thortveitite (Sc2Si2O7) (C2/m), +1.2% biaxial strain in the (001) plane by SevenNet-l3i5 (machine-learned potential) => total energy per atom referenced to zero strain 2.371 meV per atom, average of the two in-plane principal stresses (tension taken as positive) 2.650 GPa
rhombohedral AlGa$_4$P$_2$As$_3$ (R3m, rhombohedral), -1.5% biaxial strain in the (0001) plane by SevenNet-l3i5 (machine-learned potential) => total energy per atom referenced to zero strain 4.656 meV per atom, average of the two in-plane principal stresses (tension taken as positive) -2.274 GPa